Calculated properties

crystal  space group  functional  result
Sn₄Au₃PtSr₂  P4̄m2  r2SCAN meta-GGA  resistivity times mean free path along worst axis 29.6 ×10⁻¹⁶ Ω m²
Zn₃Ni₁₂Mn  P4/mmm  r2SCAN meta-GGA  resistivity times mean free path along worst axis 13.0 ×10⁻¹⁶ Ω m²; spin polarisation of current 31 %
Ti₆O  P3̄1m  r2SCAN meta-GGA  resistivity times mean free path along worst axis 26.2 ×10⁻¹⁶ Ω m²
MnAu8Ga2  P-1  r2SCAN meta-GGA  resistivity times mean free path along worst axis 15.7 ×10⁻¹⁶ Ω m²; spin polarisation of current 4 %
Zn₁₇Sc₂  R3̄m  r2SCAN meta-GGA  resistivity times mean free path along worst axis 19.6 ×10⁻¹⁶ Ω m²
Ti6CoRh  I4/mmm  r2SCAN meta-GGA  resistivity times mean free path along worst axis 24.4 ×10⁻¹⁶ Ω m²
CuKSe₃  C2/c  r²SCAN+rVV10  resistivity times mean free path along worst axis 125 ×10⁻¹⁶ Ω m²
Tl₃Er₅  I4/mcm  r2SCAN meta-GGA  resistivity times mean free path along worst axis 83.8 ×10⁻¹⁶ Ω m²
Pt₂LuB  P6₂22  r2SCAN meta-GGA  resistivity times mean free path along worst axis 65.8 ×10⁻¹⁶ Ω m²
Ga₆AgSc  Cmmm  r2SCAN meta-GGA  resistivity times mean free path along worst axis 14.1 ×10⁻¹⁶ Ω m²
Ga₂ZnAgSr  I4̄m2  r2SCAN meta-GGA  resistivity times mean free path along worst axis 13.0 ×10⁻¹⁶ Ω m²
Ga₂CuPtCa  P4/nmm  r2SCAN meta-GGA  resistivity times mean free path along worst axis 28.0 ×10⁻¹⁶ Ω m²
Mo2Rh9Cu  P4/mmm  r2SCAN meta-GGA  resistivity times mean free path along worst axis 15.1 ×10⁻¹⁶ Ω m²
Ga₂CuPdLa  I4̄m2  r2SCAN meta-GGA  resistivity times mean free path along worst axis 11.0 ×10⁻¹⁶ Ω m²
IrBi₂AgO₆  R3  r2SCAN meta-GGA  resistivity times mean free path along worst axis 426 ×10⁻¹⁶ Ω m²
Ti4Ta2C5  C2/m  r2SCAN meta-GGA  resistivity times mean free path along worst axis 21.0 ×10⁻¹⁶ Ω m²